- Sc8Si4CN [Cmmm]: MACE-MPA-0 (machine-learned potential) volume 18.1 Å³ per atom
- Fe2Ge [I4/mmm], (110) surface, 10.8 Å film: HISS (remark: doubtful: the cells may be in different spin or electronic states, so their differences needn't come from the stated change) density of states within about 0.2 eV of the Fermi level 0.209 states/eV per atom, spin polarisation near the Fermi level 10.18 %, largest spin moment on one atom 3.226 μB
- Ta2Al3 [Fdd2], (100)-oriented surface, 9.1 Å film: PBEsol surface energy 1.81 J/m²
- Hf3Cu [P4/mmm], (110) surface, 11.0 Å film: rVV10 (remark: doubtful: it includes the strain energy of another functional's geometry) surface energy 1.97 J/m²
- Ag2CuSbSe4 [I-42m]: BEEF-vdW (remark: doubtful: it includes the strain energy of another functional's geometry) energy of formation -0.10 eV per atom
- NbWRuCo5 [Pmm2]: HSE12s density of states within about 0.4 eV of the Fermi level 0.324 states/eV per atom
- Ti4WC4N [R-3m], V_{C}^{0} defect (next to 3 Ti and 3 W), 40-atom cell, from the pure elements: MACE-MPA-0 (machine-learned potential) defect formation energy 0.07 eV
- Mo6Cr7 [R-3m], (10-11) surface, 8.2 Å film: r2SCAN surface energy 3.26 J/m²
- CsBH4 [F-43m], (001)-oriented surface, 14.4 Å film: PBEsol surface energy 0.09 J/m²
- monoclinic ScOF [P2_1/c], (010)-oriented surface, 10.2 Å film: HSE06 calculated smallest direct gap 3.512 eV
- MgPd2Ga [P4/mmm], V_{Mg}^{0} defect, 32-atom cell: r2SCAN density of states within about 0.4 eV of the Fermi level 0.362 states/eV per atom
- NaCdAs [Pnma], (001)-oriented surface, 4.0 Å film: LDA calculated band gap 0.82 eV
- Zr3PtPd2Zn3 [P-62m], (10-10) surface, 12.3 Å film: r2SCAN density of states within about 0.2 eV of the Fermi level 0.707 states/eV per atom
- Ti2Ge [P4/nmm], Hf_{Ti} defect (5-fold site), 1 in 16: PBEsol substitution energy -0.16 eV
- Sc4CNO2 [I4/mmm], (100)-oriented surface, 4.5 Å film: r2SCAN work function 2.11 eV
- Zn6S5Se [C222]: HSE06 calculated widest gap near the Fermi level 3.070 eV, calculated gap between filled and empty levels 3.070 eV
- ScTaO4 [Pmn21]: HSE06 energy of formation -3.26 eV per atom
- In7P4As3 [Cm], As_{In}^{0} defect (site 4 of 7), 42-atom cell: r2SCAN mean outward shift of the defect site's first shell of neighbours -0.017 Å, largest shift of a host atom 0.044 Å
- L21 ThAu2In: HSE06 calculated band gap 0.00 eV
- Tl2Cu2ZrS4 [P-1]: r2SCAN lattice constant a 3.781 Å, lattice constant b 7.182 Å, lattice constant c 7.694 Å
- Nb4Au [C2/m], (100)-oriented surface, 20.2 Å film: mBEEF (remark: doubtful: it includes the strain energy of another functional's geometry) surface energy 3.17 J/m²
- 6R-TaSe2 [R3m], P_{Se} defect (site 4 of 4), 6.25% P: r2SCAN (remark: doubtful: the cells may differ in a second way, such as a distortion that only some of them made, so their differences needn't come from the stated change) density of states within about 0.4 eV of the Fermi level 0.493 states/eV per atom
- CoPdZrSi2 [F222]: r2SCAN density 7.160 g/cm³, mean distance to the nearest neighbour 2.440 Å, mean distance from Co to its 4 nearest neighbours 2.338 Å, mean distance from Pd to its 4 nearest neighbours 2.338 Å
- YRhInGa4 [P4/mmm], Cu_{Ga} defect, 1 in 16: PBEsol density of states within about 0.4 eV of the Fermi level 0.305 states/eV per atom